Computed values

compound & space group & case & theory & remark & result \\
\hline
Cu$_{2}$SrO$_{3}$ & Cmmm & Va$_\text{O}^{0}$ (6-fold site), supercell size: 36 atoms, reference: pure elements & r2SCAN meta-GGA & - & defect formation energy 3.45 eV \\
NiCoFe & I4mm & Va$_\text{Co}^{0}$, simulation box of 27 atoms & r2SCAN meta-GGA & - & DOS within ~0.4 eV of E$_{F}$ 0.735 states/eV per atom; degree of spin polarisation around E$_{F}$ -64.07 %; net spin magnetization integrated over the cell 46.39 μ_B; maximum local spin moment 2.913 μ_B \\
Cd3SeTe2 & P3m1 & (11-20) surface, 6.7 Å film & DFT-LDA & - & avg. NN distance r$_{NN}$ 2.644 angstrom; film thickness measured between the outermost atomic centers 4.958 angstrom; minimum interatomic distance 2.542 angstrom \\
TiZnSb$_{2}$ & R3m & atomically thin sheet, 4-layer stack & DFT-LDA & doubtful & E$_{vac}$ − E$_{F}$ 4.71 eV \\
In2SeS & C2/m & - & PBE+D3(BJ) & - & formation enthalpy -0.54 eV/atom \\
TiSi & Cmmm & (010) surface plane, slab thickness = 12.7 Å & AM05 & - & E$_{vac}$ − E$_{F}$ 3.28 eV \\
ZnMg$_{2}$ & P-62m & - & WC & - & DOS within ~0.2 eV of E$_{F}$ 0.350 states/eV per atom \\
TiSiO$_{4}$ & Cmmm & - & MACE-MPA-0+D3(BJ) (machine-learned potential) & - & average volume per atom 9.1 Å3/atom \\
rhombohedral Bi2Te3 & R-3m & sheet, 1 layer & r2SCAN+D3(BJ) & - & m$_{e}$* 0.11 m_e \\
Hf$_{6}$C$_{5}$ & C2/m & (110) surface plane, slab thickness = 9.3 Å & DFT (PBEsol) & - & E$_{vac}$ − E$_{F}$ 2.90 eV \\
MoSSe & P-6m2 & S$_\text{Mo}^{0}$ (next to 6 Se), simulation box of 24 atoms & PBE0 & doubtful: the step to a band edge, which was taken from another method's bands, may not hold here & theoretical gap between the highest occupied and lowest unoccupied levels 0.000 eV \\
cadmoselite (CdSe) & - & (11-20) surface plane, slab thickness = 6.5 Å & SevenNet-l3i5 (machine-learned potential) & - & surface energy 0.26 J/m^2 \\
Ag$_{3}$LiBr$_{4}$ & C2/m & - & DFT (PBE) & - & compression modulus 34 GPa \\
Ta$_{2}$F & Fmmm & Va$_\text{F}^{0}$, 36-site supercell, μ_Ta at the Ta-rich limit & DFT (PBEsol) & - & defect formation energy 2.53 eV \\
β-WSi$_{2}$ & - & (0001) surface plane, slab thickness = 4.4 Å & MS2 & doubtful: it includes the strain energy of another functional's geometry & surface energy 2.42 J/m^2 \\
Zn$_{3}$Cd$_{2}$S$_{3}$Se$_{2}$ & R3m & (11-20) surface plane, slab thickness = 3.9 Å & PET-OMat-S (machine-learned potential) & - & surface energy 0.24 J/m^2 \\